Calculated properties

Ga2MoO6 (P42/mnm) by r2SCAN => volume per atom 10.3 Å³/atom